Calculated properties

| formula | space group | measured | functional | result |
|---|---|---|---|---|
| Na3Pb2Cl7 | C2/m | - | r²SCAN+rVV10 | volume 24.4 Å³ per atom |
| KIn2F7 | Cmmm | KIn2F7 (P21/m): density 4.58 g/cm³ (single crystal, measured density) | r2SCAN | density 4.45 g/cm³; energy above competing phases -9 meV/atom; cohesive energy 4.08 eV/atom |